First-principles data

Within DFT-PBE, Cd3MnO6Zn2 (#8) is found to have a volume of 14.7 Å³/atom. The (010) surface of ordered Hf0.5Ti1.5N (#38) (film 3.5 angstroms in thickness) was studied in DFT-PBE, where its work function equals 3.75 eV. The (100) surface of ordered Ge0.2Si0.8 (#12) (slab thickness 11.3 Å, H-passivated) was studied in HSE06@PBE, where its ionization energy equals 5.14 eV. Within DFT (LDA), ordered Sn0.5Si0.5O2 (#141) is found to have a calculated band gap of 1.64 eV. Within DFT-PBE, the (100) surface of CsPbBr3 (I4/mcm) (8.3 Å film) is found to have a surface energy of 0.09 J/m2. A sheet of WMoS2Se2 (Pm) (2 layers) was studied in HSE06@PBE, where its electron affinity equals 3.67 eV. Within DFT (r2SCAN), a Pt atom occupying a Ni lattice site in C2NiY (#38) (on 1 of 8 sublattice sites) is found to have a lattice constant a of 3.609 Å, a lattice constant b of 4.516 Å, a lattice constant c of 6.062 Å, a mean distance from the doped site to its 4 nearest neighbours of 2.072 Å and a change in volume per atom of 1.916 %. Within DFT (LDA), ordered Al0.5Ga0.5As0.75Sb0.25 (#25) (remark: doubtful) is found to have a hole mass (harmonic mean over directions) of 0.106 m_e.